Computed values

At the hybrid DFT (HSE06) level, the (11-20) surface of Mg2Pd3Sn2 (R3m) (9.0 Å film) shows an E_vac − EF of 4.20 eV.
At the r2SCAN+rVV10 level, an ultrathin sheet of AgSeO₃ (No. 11) (1 monolayer) shows an E_vac − EF of 5.94 eV.
At the hybrid DFT (HSE06) level, the (101̄0) Cu₂Mg surface (No. 194) (d_slab = 8.5 Å) shows an E_vac − EF of 3.63 eV.
At the DFT (LDA) level, the (110) surface of TaNb2W3 (P4/mmm) (4.5 Å film) shows an E_vac − EF of 4.43 eV.